a shorted capacitor of tetragonal (P42/nmc) Hf0.5Zr0.5O2 (100) between O-ended RuO2(100) electrodes, 8 cation planes thick, ordered alloy, clamped to the polar phase's lattice, pseudocubic indices, fourfold axis in the plane along the polar phase's long axis, rutile RuO2 strained to fit the film, abrupt single-domain model; r2SCAN+rVV10 (remark: not checked against measurements); lower principal misfit strain in the electrode fitted to the film (+ tensile, − compressive): -4.0 %; upper principal value of the electrode's lattice-mismatch strain when fitted to the film (positive if stretched): -1.3 %
ferroelectric t-PbZr0.5Ti0.5O3(001) (P4mm) between (001)-oriented vanadium plates with no voltage across them, 16 cation planes thick, ending in (Zr,Ti)O2 below and PbO above, ordered alloy, bcc V strained to fit the film, single domain; r2SCAN+rVV10 (remark: not checked against measurements); lower principal misfit strain in the electrode fitted to the film (+ tensile, − compressive): -5.3 %; upper principal value of the electrode's lattice-mismatch strain when fitted to the film (positive if stretched): -5.3 %